Calculations on wurtzite-type AlN with boron on 8.33% of the cation sites, filling adjoining basal planes sequentially (fully relaxed Al44B4N48 supercell) with r²SCAN (remark: the same calculation in r2SCAN+rVV10 missed its lab check) yield an optical permittivity perpendicular to c of 4.27 and an optical permittivity along c of 4.42.
Calculations on monoclinic (P21/c) Hf0.5Zr0.5O2 with Al on 6.25% of the cation sites, Y on 6.25% of the cation sites and compensating vacancies on 3.12% of the O sites (stress-free, one quasi-random Hf14Zr14Al2Y2O62 cell) with GGA-PBEsol yield a mean static permittivity (at fixed strain) of 18.8, a lowest principal static permittivity (at fixed strain) of 16.3, a middle principal static permittivity (at fixed strain) of 19.6 and a highest principal static permittivity (at fixed strain) of 20.7.
Calculations on star-C4 adsorbed on Co/Si-terminated CoSi(100) (star-C4: three bare carbon atoms around a fourth) with r2SCAN+rVV10//rev-vdW-DF2 (remark: the same calculation in rev-vdW-DF2 missed its lab check; the slab's lower magnetic state isn't used) yield a formation energy (against CH4(g) and H2(g)) of 8.85 eV.
With r²SCAN, we obtain for Na migration by the vacancy mechanism in Cu [Fm-3m] (on Cu's site, paired with a vacancy of Cu) a Bader charge of Na (at the transition state) of 0.75 e, a magnetic moment of Na (at the transition state) of 0.0 μB, a relaxation volume (at the transition state) of 5.6 Å³ and a shortest Na-Cu distance (at the transition state) of 2.54 Å.
With PBEsol ΔSCF on r2SCAN+rVV10 geometries, we obtain for an N atom (in C8H25N4Zr; bonded to H, 2 C and Zr; donating an H bond to O) of reacted Zr(NMe2)4 (turned into C8H25N4Zr (with H from the slab, on Hf and O)) on am-HfO2 with a surface OH concentration of 6.7 per nm² (coverage 0.84 × 10¹⁴ cm⁻²) (remark: its lab check passed, but had no case like this; one small patch, and a learned potential made the glass; other products may be lower) a core-level N 1s binding energy (from the vacuum level of the adsorbate-free surface, calibrated to one measured line) of 404.31 eV.
Calculations on an interstitial nitrogen atom in α-quartz SiO2 [P3221] (defect charge -1, C1 point symmetry) with HSE06 at r2SCAN's lattice yield a bond length N-O (at the defect) of 1.429 Å.
With B2GP-PLYP-D3(BJ)//ωB97X-D3(BJ), we obtain for the process GaFCl2(g) + e⁻ → GaFCl(g) + Cl⁺(g) + 2e⁻ (remark: not checked against measurements) a thermochemical threshold energy at 0 K of 16.98 eV.
With HSE06 (partly with r2SCAN force constants) + T-matrix and Boltzmann transport, we obtain for N on O's site in MgO [Fm-3m] (charge -1, no free-carrier scattering) (remark: the same calculation in r2SCAN missed its lab check on dopants that give free carriers; the defect's scattering is probably a little low) a threshold defect concentration (lowering the lattice thermal conductivity at 300 K by 10%) of 2.2e+20 cm⁻³.
Calculations on Zn on B's site in h-BN [P63/mmc] (with the pure elements as reservoirs) with r2SCAN+rVV10 with HSE06 band edges (remark: not converged with the cell's size; not checked against measurements) yield a formation energy with Fermi level in mid gap of 6.19 eV and a most stable charge with Fermi level in mid gap of -1 e.
With transition-state theory on ωB97M-V//r2SCAN+rVV10, we obtain for HfCl4 adsorbed on a full inhibitor layer of hexafluoroacetylacetone (enol) (bound by Hhfac + NH2* → C5HO2F6* + NH3; 1.7 per nm²), less one molecule per cell, on amorphous Si3N4 with 4.3 NH2 and 4.3 NH per nm² (1.16 nm² cell) (remark: not checked against measurements; one patch of a glass that a learned potential made; the slab has a lower form; with estimated vibrations) a Arrhenius activation energy of molecular desorption (250 °C) of 2.03 eV, a log10 of the rate constant of molecular desorption in s⁻¹ (150 °C) of -6.8, a log10 of the rate constant of molecular desorption in s⁻¹ (250 °C) of -2.1 and a log10 of the rate constant of molecular desorption in s⁻¹ (350 °C) of 1.0.
With LAK on r2SCAN geometries, we obtain for an O atom (neighbours Ga at 1.86 Å (which has 4 O), Zn at 2.06 Å (4 O), In at 2.12 Å (3 O), In at 2.38 Å (6 O); 4.01 Å from the defect) at an O vacancy holding one H (charge 0; as H on metal; the missing O was bonded to 3 In; nearest metals In at 2.0 Å, In at 2.2 Å, In at 2.4 Å, Zn at 3.4 Å and Zn at 3.5 Å) in amorphous In-Ga-Zn oxide (In:Ga:Zn = 3:1:2) (remark: a learned potential made the glass; it may ionize in a larger cell; this form is never the stable one in HSE06) a net s spin on the atom (in its PAW sphere) of 0.011 electrons and a net p spin on the atom (in its PAW sphere) of 0.057 electrons.
Calculations on an adatom of iridium on the (011)-oriented surface of MnP-type IrSi terminated by silicon atoms (ideal bulk truncation, energetically most favorable termination) with RPBE + transition-state theory with r2SCAN vibrations (remark: the same calculation in r2SCAN missed its lab check on pure metals' adatoms; the perfect crystal would probably distort at 0 K; the crystal distorts easily, so it may depend on the cell) yield a log10 of the defect's own diffusion coefficient in cm²/s at 300 °C (across [100]) of -13.8.
Calculations on S substituting for Mo at the (112)[1-10] symmetric tilt grain boundary in C11b MoSi2 (substituting on the most compressed Mo site, one solute atom per 0.82 nm²) with r²SCAN (remark: not checked against measurements; the solute relaxes over 1 Å off that site) yield a segregation energy from a substitutional site in bulk MoSi2 (negative if bound) of -1.21 eV.
With r2SCAN+rVV10, we obtain for a 6-atom Pt cluster on Ru(0001) (lowest heaped or upright form) a shortest Pt-Pt distance within the cluster of 2.58 Å, a shortest distance to a surface Ru atom of 2.50 Å, a net Bader charge on the cluster of -1.49 e, a net Hirshfeld spin moment on the cluster of 0.0 μB and an adhesion energy against the free cluster frozen in this shape (positive if bound) of 16.74 eV.
With LAK + Boltzmann transport with a constant mean free path, we obtain for D022 VNi3 (r²SCAN geometry) (remark: not checked against measurements) a transverse orbital magnetoresistance Δρ/ρ (averaged over three axes, with field times mean free path at 100 T nm) of 0.19 %, a transverse orbital magnetoresistance Δρ/ρ (averaged over three axes, with field times mean free path at 1000 T nm) of 11 %, a longitudinal orbital magnetoresistance Δρ/ρ (averaged over three axes, with field times mean free path at 100 T nm) of 0.14 % and a longitudinal orbital magnetoresistance Δρ/ρ (averaged over three axes, with field times mean free path at 1000 T nm) of 10 %.
Calculations on one Ti atom on an ideal, vacancy-free InSe ML membrane (freestanding) with HSE06+rVV10 on r2SCAN+rVV10 geometries (remark: not checked against measurements; the highest hop lies on one face, not in the crossing; assumes that the spin changes freely; a lower state that displaces an atom of the sheet isn't counted) yield a barrier to pass through the sheet from its deepest site of 1.04 eV.